First-principles data

HgEu₂SeTe₂ [I4/mmm, tetragonal]
functional: GGA-PBEsol
volume: 30.2 Å³/atom

Ir7Pb [Fm-3m]
functional: PET-OMAD-S (machine-learned potential)
volume: 14.9 Å³/atom

SnH₃Br [Cmc2₁, orthorhombic]
functional: MACE-MPA-0+D3(BJ) (machine-learned potential)
remark: doubtful: it relaxed to a cell whose proportions differ from the given one's by over 8%
volume: 19.3 Å³/atom

GaCu₂YCa [Imm2, orthorhombic]
functional: r²SCAN
volume: 19.8 Å³/atom

TaInP₂O₈ [C2/m, monoclinic]
functional: GGA-PBEsol
volume: 15.7 Å³/atom

Cu3AuIn5Sn3 [Cm]
functional: HSE
volume: 22.3 Å³/atom

TaScMg [I4mm, tetragonal]
functional: r²SCAN
volume: 20.9 Å³/atom

MgNiAs [F4̄3m, cubic]
functional: PET-OMat-S (machine-learned potential)
volume: 16.2 Å³/atom